Simulation summary

amorphous SiO$_{2}$ surface with 1.4 free OH/nm², etch step (*O)3Si(OH) + HF(g) + H2O(g) → (*O)2SiF(OH) + *OH + H2O(g) (HF breaking the Si-O back bond, with H2O as the proton's relay), four-coordinate Si site, Si-O = 1.62/1.63/1.65/1.66 Å in the initial state, 1.66 Å bond dissociates, 1.45 nm² periodic cell; r²SCAN+rVV10 (remark: one patch of a glass that a learned potential made; one site of one small amorphous model; the surface is metastable, as it has a lower form; so low a frequency is only rough); lower limit for the imaginary reaction-coordinate frequency of the activated complex: 132 1/cm
oxygen vacancy, low-density amorphous InGaZnO$_{4}$, 5.24 g/cc, mean over O[2In+2Zn] environments; DFT-r2SCAN (remark: a learned potential made the glass; not checked against measurements); ΔE$_{site}$ relative to the average oxygen site (charge +2): -0.27 eV